{"formula": "monoclinic ordered SrMgSi₀.₅Ge₀.₅", "sg": "P2₁/m, No. 11", "xc": "vdW-DF-cx", "calculated band gap [eV]": 0.00}
{"formula": "trigonal Ta₃MoN₂", "sg": "P3m1, No. 156", "case": "(0001)-plane biaxial strain: -1.5%", "xc": "PBEsol+DMFT", "long-time d-shell moment in the paramagnet (maximum over sites) [μ_B]": 0.158, "largest equal-time local magnetic moment of any d shell [μ_B]": 1.777, "quasiparticle mass renormalisation": 1.067}
{"formula": "tetragonal Np₂Rh₂Sn", "sg": "P4/mbm, No. 127", "case": "uniaxially strained by +3% along [001]", "xc": "TASK", "calculated band gap [eV]": 0.00}
{"formula": "NiCu4Al2", "sg": "R-3m", "case": "+2.4% uniaxial strain along [11-20], other dimensions held", "xc": "EAM (force field)", "strain energy [meV/atom]": 2.458, "applied uniaxial stress (σ > 0 for tension) [GPa]": 2.472}
{"formula": "C24H14N2O2S2", "sg": "P21/c", "xc": "DFT-LDA", "remark": "doubtful", "electron band mass [m₀]": 2.49}
{"formula": "monoclinic Ge₇C", "sg": "Pm, No. 6", "xc": "SevenNet-0 (machine-learned potential)", "remark": "doubtful: it relaxed to a cell whose proportions differ from the given one's by over 8%", "softest optical mode frequency at q = 0 (negative if unstable) [cm^-1]": 47.33}
{"formula": "rhombohedral AuGaSe₂", "sg": "R3̄m, No. 166", "xc": "PET-OMAD-S (machine-learned potential)", "modulus of rigidity (Hill average) [GPa]": 17.53, "E_VRH [GPa]": 47.92, "Poisson's ratio (Hill)": 0.367}
{"formula": "orthorhombic Sr₂CrF₆", "sg": "Cmce, No. 64", "xc": "HSE", "largest atomic spin magnetic moment [μ_B]": 3.703}
{"formula": "triclinic C₃₀H₂₀", "sg": "P1̄, No. 2", "case": "under 2 GPa", "xc": "r2SCAN+D4", "remark": "doubtful: the cell isn't fully relaxed", "electron band mass [m₀]": 2.53}
{"formula": "cubic ordered NaCd₀.₅Zn₀.₅F₃", "sg": "Fm3̄m, No. 225", "xc": "optB88-vdW", "ΔEf [eV/atom]": -2.55}
{"formula": "AlCoNiCu", "sg": "Pmmm", "xc": "GGA-PBEsol", "ΔEf [eV/atom]": -0.27}
{"formula": "trigonal HfVSn₂S₈", "sg": "P3m1, No. 156", "case": "spin polarisation off", "xc": "rVV10", "D(E) averaged from about 0.4 eV below to about 0.4 eV above EF [states/eV per atom]": 0.381, "ΔE with respect to the FM-initialized state [meV per V atom]": 201.2}
{"formula": "tetragonal Na₂SnCl₄I₂", "sg": "I4/mmm, No. 139", "xc": "GGA-PBEsol", "k (193 nm)": 1.065}
{"formula": "tetragonal IrNiP", "sg": "P4/nmm, No. 129", "xc": "GGA-PBEsol", "ρ [g/cc]": 13.08, "mean nearest-neighbour (NN) spacing [Å]": 2.252, "lattice parameter a [Å]": 3.505, "lattice parameter c [Å]": 5.825, "average distance from the Ir site to its first coordination shell [Å]": 2.246}
{"formula": "rhombohedral Pb₃SnHgS₅", "sg": "R3m, No. 160", "xc": "HSE", "calculated band gap [eV]": 0.83}
{"formula": "rhombohedral Li₂CaAg₂As₂", "sg": "R3̄m, No. 166", "xc": "PET-OMAD-S (machine-learned potential)", "mean atomic volume [A^3/atom]": 18.2}